Q: What does LAK on r²SCAN geometries give for an O atom (bonded to 1 Ga and 2 Zn at 1.81 to 2.04 Å) in a-InGaZnO4 obtained at a quenching rate of 3 K ps⁻¹ (defect-free, melt-quenched sample 5) (remark: such values missed their lab check; a learned potential made the glass)?
A: The quadrupole coupling C_Q of ¹⁷O is 4.07 MHz.